We ran DFT-HSE06 on CaO6SrTi2(100) surface (I-42m) (d_slab = 10.8 Å) and found that its ionization potential is 7.28 eV. We ran DFT-PBEsol on the Cl(O) defect (site 2 of 2) in a sheet of Br2MoO2 (25% Cl doping) and found that its electron affinity is 5.60 eV. When the Al(Cd) defect (site 2 of 3) in ordered Cd0.5Zn0.5O (P3m1) (1 of 12 replaced) is calculated with DFT-r2SCAN, the calculated gap between filled and empty levels is 0.000 eV. We ran DFT-PBE on zinc blende AlP(110) surface (F-43m) (d_slab = 7.7 Å) and found that its ionization potential is 5.76 eV.